DFT results

According to r²SCAN, the tetragonal Ni2CuAl (100) surface [I4/mmm, #139] (5.6 Å thick film) has a specific surface energy of 2.20 J/m².

According to HSE12, the (001) surface of HfCrAl4 [Pmma] (6.6 Å film) has a work function of 4.36 eV.

At the r²SCAN+rVV10 level, a Ga_Mg center (site 1 of 2) in beta-MgMoO4 (on 1 of 8 sublattice sites) shows a ΔE_sub of 4.00 eV.

According to TASK, a free-standing 2D crystal of Sr2SeBr2 has an IP of 7.14 eV.

At the HSE12s level, the orthorhombic La2NiSn4 (110) surface [Amm2, #38] (6.4 Å thick film) shows a N(E) within ~0.2 eV of EF of 0.258 states/eV per atom.

According to HISS, a Vac_Mg (q = 0) center in tetragonal MgCu2O4 [I41/amd, #141] (cell size N_atoms = 28) has a calculated HOMO-LUMO energy gap ΔEHL of 1.086 eV, a total magnetization of the cell of 2 Bohr magnetons and a maximum local spin moment of 0.474 Bohr magnetons.

According to evGW@r²SCAN, C-type Y2O3 has a calculated max. energy gap near EF of 6.009 eV and a calculated HOMO-LUMO energy gap ΔEHL of 6.009 eV. Measurements on Y2O3 (Ia-3) find a band gap of 5.6 eV (approximate value).

According to MS-PBEl, Mo substituting for Nb (site 1 of 5) in Nb14VPt [P4/mmm] (1 in 28) has a N(E) within ~0.4 eV of EF of 1.058 states/eV per atom.

According to r²SCAN, the (100) surface of V2AgO6 [P-1] (10.4 Å film) (remark: doubtful) has an IP of 6.91 eV.

At the HSE level, the monoclinic Mg2Cd2STe3 (010) surface [Cm, #8] (6.7 Å thick film) shows a specific surface energy of 0.33 J/m².

At the HSE level, the cubic PdAl2 (110) surface [Fm-3m, #225] (6.2 Å thick film) shows a calculated energy gap of 0.00 eV.

At the HISS level, Rb2Li2PbO4 [C2/m] shows a calculated direct band gap of 3.779 eV.

According to r²SCAN, a Cd_Ga center in tetragonal Y2Ir3GaSi4 [P-4m2, #115] (on 1 of 4 sublattice sites) has a ΔE_sub of 0.63 eV.

At the PET-OMAD-S (machine-learned potential) level, a Nb_Sn (q = 0) center in tetragonal TiNbSn4 [I4/mcm, #140] (24-site supercell, all Δμ = 0 relative to the elemental phases) shows a defect formation energy of 1.31 eV.

At the r²SCAN level, a P_N (q = 0) center (site 1 of 2) in tetragonal Al5N4P [I-4m2, #119] (cell size N_atoms = 50) shows a mean radial displacement of the defect's first coordination shell (positive outward) of 0.333 Å and a max. displacement of host atoms of 0.455 Å.

According to r²SCAN+rVV10, ZnNbF6 [R-3] has a N(E) within ~0.2 eV of EF of 1.454 states/eV per atom.